Simulation summary

BiInSe₂ in R3m, neutral Se vacancy (V_Se) (site 1 of 2), 28 atoms per supercell by DFT-r2SCAN -> mean outward shift of the defect site's first shell of neighbours -0.075 Å, largest shift of a host atom 0.182 Å
Nb14WFe in P4/mmm, neutral Nb vacancy (site 4 of 5), 32-atom cell by DFT-r2SCAN -> mean outward shift of the defect site's first shell of neighbours -0.113 Å, largest shift of a host atom 0.117 Å